| Formula | Method | Remark | Result |
|---|---|---|---|
| VNi3(112)/MgGeN2(100) | r2SCAN+rVV10 with HSE06 band edges | this method failed a lab check: a barrier's change between two metals on one substrate | barrier height Φ_Bn 1.38 eV; barrier height Φ_Bp 2.79 eV |
| Y5Si3(0001)/hexagonal MoS2(0001) | r2SCAN+rVV10 with HSE06 band edges | this method failed a lab check: a barrier's change between two metals on one substrate | barrier height Φ_Bn 0.48 eV; barrier height Φ_Bp 0.97 eV |
| CaF2(110)/AlInP2(100) [zincblende (110)] heterostructure | r2SCAN+rVV10 with HSE06 band edges | - | valence-band edge of CaF2 above that of AlInP2 -5.37 eV; conduction-band edge of CaF2 above that of AlInP2 1.93 eV |
| Nb(110)/monoclinic Ga2O3(100) interface | r2SCAN+rVV10 | this method failed a lab check: work of separation | work of interfacial separation 2.05 J m-2 |
| largely disordered Zr3Cd electrode on a-Al2O3, with 7 O/nm² at the interface | r2SCAN | a learned potential made the glass | workfunction of the detached gate metal 3.746 eV |
| largely disordered AlNi electrode on a-ZrO2, with 4.5 O/nm² at the interface | r2SCAN | a learned potential made the glass; this method failed its lab check | metal gate effective work function 3.886 eV |
| Ag3Sn(100)/4H SiC(10-10) interface | r2SCAN+rVV10 | this method failed a lab check: work of separation | work of interfacial separation 2.14 J m-2 |
| ML TiS3 in contact with Rh(100) | r2SCAN+rVV10 | the sheet didn't stay whole | rigid work of separation 3.465 J m-2; sheet-to-surface distance 1.906 Å; contact work function 5.209 eV; shift of the vacuum level caused by the 2D overlayer -0.210 eV |
| ML WS2–a-B0.8Al0.2O1.5 interface | dielectric-dependent PBE0 | a learned potential made the glass; this method failed its lab check | computed electronic band gap of the insulating layer 9.316 eV |
| O-terminated diamond(001) with an Al overlayer | r2SCAN with HSE06 band edges | this method failed its lab check | barrier height Φ_Bn 2.69 eV; barrier height Φ_Bp 2.61 eV |
| BP(001) with an YPt2 overlayer | r2SCAN with HSE06 band edges | this method failed its lab check | barrier height Φ_Bn 1.02 eV; barrier height Φ_Bp 0.93 eV |
| InP(110) with a Pt7Cu overlayer | r2SCAN | - | interfacial energy -0.31 J m-2 |
| GaN–a-TiO1.71N0.19 interface | dielectric-dependent PBE0 | a learned potential made the glass | computed electronic band gap of the insulating layer 3.912 eV |
| crystalline Hf3TaC4 on amorphous Al2O3 | r2SCAN | a learned potential made the glass; this method failed its lab check | metal gate effective work function 4.081 eV |
| Fm-3m ZrB12(110) on P6222 CrSi2(10-10) | r2SCAN+rVV10 | - | d_min (film–substrate) 1.98 Å |
| InGaP2(001) with a LuSi overlayer | r2SCAN | - | interfacial energy -1.05 J m-2 |
| β-Ga2O3(100) with an ErSi overlayer | r2SCAN with HSE06 band edges | this method failed its lab check; 4f levels left out | barrier height Φ_Bn 0.11 eV; barrier height Φ_Bp 4.08 eV |
| Tl(0001) on MoB2(01−12) (rhombohedral MoB2 structure) | r2SCAN+rVV10 | - | work of separation (WoS) 1.88 J m-2; W_adh (upper limit 2 × metal surface energy) 0.94 J m-2; wetting angle 0 °; separation between the metal and substrate slabs 2.04 Å |
| Pd(111) on BiOCl(001) (matlockite structure) | r2SCAN+rVV10 | - | separation between the metal and substrate slabs 2.58 Å |
| 1L-PtTe2/1L-PtSeS | r2SCAN+rVV10 with HSE06 band edges | unreliable, as it has next to no gap; this method failed a lab check: barrier for holes | valence-band edge of PtSeS above that of PtTe2 -1.881 eV |
| CdZnTe2(001) with a Rh2Ge overlayer | r2SCAN with HSE06 band edges | this method failed a lab check: a barrier's change between two contacts on one III–V crystal; this method failed a lab check: a barrier's change between two nitrides or other such compounds on Si or Ge | barrier height Φ_Bn 0.95 eV; barrier height Φ_Bp 0.53 eV |
| crystalline V3TiN4 electrode on a-ZrO2 | r2SCAN | a learned potential made the glass; this method failed its lab check | metal gate effective work function 3.710 eV |
| 3C-SiC(110) with a PtSi overlayer | r2SCAN | - | interfacial energy 1.72 J m-2 |
| Al0.6875Ga0.3125N/In0.0625Al0.9375N on AlN(0001) | HSE06 + spin-orbit coupling | this method failed a lab check: barrier for holes | valence-band edge of Al0.6875Ga0.3125N above that of In0.0625Al0.9375N 0.086 eV |